Within RPBE//r²SCAN+rVV10, the reaction SiH2* → SiH* + H* (decomposition of an adsorbed fragment; the group's H moves to a surface Si atom that is bonded to its site) bridging neighbouring atoms of two dimers in one row (Si and Si) on otherwise adsorbate-free Si(001)-2×1 at +3.0% in-plane strain (in-plane supercell area 2.51 nm²) (remark: r2SCAN+rVV10 missed its lab check on barriers; a bare dimer is flat rather than buckled in some state; a state with two lone dangling bonds may have a lower, spin-polarized form; on this stretched face a flat dimer may be lower; the reference surface isn't in its lowest form) is found to have a ΔE‡ (largest minimum-to-saddle-point energy rise) of 0.80 eV.

AlI3 on Al/Sc-terminated Al3Sc(111) in the presence of preadsorbed chlorine (8.6 × 10¹⁴ atoms/cm²) (slab cell with a surface area of 1.16 nm²) was studied in rev-vdW-DF2, where its q_ads (Bader) equals 0.13 e, its ΔWF on adsorption equals 0.49 eV and its harmonic ν_max of the adsorbate equals 393 cm⁻¹.

Within RPBE, a single Pb adatom on Ir(100) (remark: the same calculation in r2SCAN+rVV10 missed its lab check on barriers) is found to have a lowest hopping diffusion barrier of 0.457 eV.

Within HSE, polar orthorhombic (Pca21) ZrO2 with N on 3.12% of the anion sites and Cl on 3.12% of the anion sites (variable-cell relaxation to zero stress, Zr32O60N2Cl2 supercell) is found to have a direction-averaged clamped-strain static permittivity of 25.7, a static k value along the long a-axis at fixed strain of 21.9, an εb at fixed strain (static) of 27.0 and a polar-axis (c) static dielectric constant, strain-clamped of 28.2.

Within r²SCAN, the titanium–hydrogen complex (Ti_Si–H_i) in 4H-SiC in P63mc, #186 (4H polytype, +1 charge state, Si site with 4 C neighbors at 1.88–1.89 Å) is found to have a Si Bader charge (one atom, 3.2 Å from the defect center) of 2.69 e, a q_Bader(Si) averaged over 2 atoms 3.3 Å from the defect center of 2.69 e, a q_Bader(C) averaged over 2 atoms 3.5 Å from the defect center of -2.73 e, a Si Bader charge (one atom, 5.1 Å from the defect center) of 2.70 e and a q_Bader(C) averaged over 2 atoms 6.0 Å from the defect center of -2.72 e.

An O atom (bonded to H and C, and to Ga of the surface; donating an H bond to O) of intact adsorbed iPrOH on bare (010)-oriented β-Ga2O3 surface (θ = 0.73 nm⁻²) was studied in HSE06 ΔSCF on r²SCAN+rVV10 geometries (remark: not checked against measurements; the surface is metastable, as it has a lower form), where its O 1s XPS binding-energy shift w.r.t. O bonded to H and C in gas-phase (CH3)2CHOH equals 0.14 eV.

Within HSE, the boron–zirconium complex (B_Al–Zr_Al) in w-AlN (charge 0, spin 1/2, about C1 symmetry, nucleus: N with 4 Al at 1.90 to 1.92 Å, 3.5 Å from the atom with the most spin) is found to have a ¹⁴N A-tensor eigenvalue of smallest magnitude of 6.20 MHz, a ¹⁴N A-tensor eigenvalue of intermediate magnitude of 6.24 MHz, a largest-magnitude principal component of the nitrogen-14 hyperfine interaction of 7.65 MHz and a core-polarization correction to the ¹⁴N Fermi-contact hyperfine coupling of -0.24 MHz.

The reaction AlCl3(g) + NH2* → NH(AlCl2)* + HCl(g) (exchange with a surface group; the two bonds swap partners) at a surface In atom on otherwise H-covered InN(0001) (H on three top atoms in four, a neighbouring In bears H, 1.30 nm² cell) was studied in r²SCAN+rVV10 (remark: other bonds change too; the surface rearranged as it relaxed), where its change in zero-point energy from the separated reactants to the separated products equals -0.16 eV.

Within r²SCAN, an In atom (bonded to 6 O; 3.19 Å from the defect) at an O vacancy holding one H (charge +1; as H on metal; the missing O was bonded to 1 Ga and 3 Zn; nearest metals Ga at 1.8 Å, Zn at 2.1 Å, Zn at 2.4 Å, Zn at 2.5 Å and In at 3.2 Å) in amorphous indium gallium zinc oxide with an atomic ratio of In:Ga:Zn = 3:2:1 (remark: such values missed their lab check, which had only other elements; a learned potential made the glass) is found to have a ¹¹⁵In NQCC (C_Q) of 258 MHz and a ηQ of 0.66.

Within rev-vdW-DF2//r²SCAN+rVV10, the reaction In(CH3)2* → InCH3* + CH3(g) (desorption of a radical) at a surface P atom on otherwise clean (110)-oriented GaP surface (in-plane supercell area 1.25 nm²) (remark: not checked against measurements) is found to have a desorption energy (E_des) of 2.16 eV.

Within r²SCAN, a manganese substitutional on silicon (Mn_Si) in NbSi2 in P6222, #180 (rich limits from the elemental reference phases or the onset of spontaneous vacancy formation, neglecting secondary compound phases) (remark: not checked against measurements) is found to have a heat of solution of bulk manganese at the Nb-rich limit of 0.31 eV and a heat of solution of bulk manganese at the Si-rich limit of 1.11 eV.

Within detailed balance with unit sticking on optB88-vdW//rev-vdW-DF2, AlH2(CH3) adspecies on the Al termination of Ni2Al3(10-11) (remark: the same calculation in rev-vdW-DF2 missed its lab check on binding energies) is found to have a log10 of the rate constant for desorption in s⁻¹ at 200 °C of -6.5, a log10 of the rate constant for desorption in s⁻¹ at 300 °C of -2.5 and a log10 of the rate constant for desorption in s⁻¹ at 400 °C of 0.3.

the gas-phase oxidative addition Rh(CH2CHCH2)(CO)2 + GeH4 → RhH(CH2CHCH2)(GeH3)(CO)2 was studied in ωB97M-V//ωB97X-D3(BJ) (remark: this method missed its lab check on activation energies; part of the path wasn't followed, so the barrier may be higher), where its relative enthalpy ΔH of the singlet TS at 298 K (separated reactants as zero) equals 7.9 kJ mol⁻¹.

the reaction Mo(C6H6)2* → Mo(C6H6)* + C6H6* on Si-terminated tetragonal MoSi2(112) precovered with 19.4 Mo per nm² (slab cell with a surface area of 1.65 nm²) was studied in harmonic transition-state theory on r²SCAN+rVV10//rev-vdW-DF2 (remark: the same calculation in rev-vdW-DF2 missed its lab check on clean surfaces' barriers; the surface itself rearranges; an adsorbed state may be short-lived; the barrier may be far too high, as the path may not begin at the reactant's lowest pose; only an estimate, as no saddle converged; may be too fast, as any rise to the separated fragments isn't counted), where its log10(kf/s⁻¹) at 200 °C equals -7.3, its log10(kf/s⁻¹) at 300 °C equals -3.8 and its log10(kf/s⁻¹) at 400 °C equals -1.3.

Within HSE, O interstitial defect in the vicinity of the orthorhombic Hf0.5Zr0.5O2(100)/a-Al2O3 interface (within amorphous Al2O3, 4.4 Å off interface 1, attached to 3 Al in charge state q = 0, to 3 Al in charge state q = -2) (remark: one site in one model; the defect moves or rebonds away from this site; not converged with the cell's size; its depth differs with its charge; this method missed its lab check) is found to have a thermodynamic transition level (0/-2) with respect to the valence band maximum of orthorhombic Hf0.5Zr0.5O2 of 2.58 eV, a (0/-2) CTL below the CBM of orthorhombic Hf0.5Zr0.5O2 of 2.99 eV, an ε(0/-2) − E_VBM, a-Al2O3 of 2.15 eV and a depth of the (0/-2) defect level below the conduction band edge of amorphous Al2O3 of 3.29 eV.

Within r²SCAN molecular dynamics, one impact of a neutral 25 eV Xe atom on single WSe2 sheet (polar angle 0°, impact parameter 0.51 Å relative to the outermost Se and 1.48 Å relative to W 1.7 Å below the top, 0 K, depth referenced to the highest host atom (negative above)) (remark: one trajectory, not a mean) is found to have a projectile depth position (t = 1.3 fs) of -4.22 angstrom, a projectile depth position (t = 11.6 fs) of -3.60 angstrom, a projectile depth position (t = 22.3 fs) of -2.95 angstrom, a projectile depth position (t = 33.4 fs) of -2.30 angstrom, a projectile depth position (t = 46.1 fs) of -1.67 angstrom and a projectile depth position (t = 49.3 fs) of -1.55 angstrom.